Simulation summary

r2SCAN+rVV10 gives 4-layer GaS with AbbA CaaC AccA CbbC stacking (stacking written from the bottom layer up, anion sites capitalized) a separation of the closest atomic planes of layers 1 and 2 (numbered bottom to top) of 3.187 Å, a separation of the closest atomic planes of layers 2 and 3 (numbered bottom to top) of 3.204 Å and a separation of the closest atomic planes of layers 3 and 4 (numbered bottom to top) of 3.187 Å.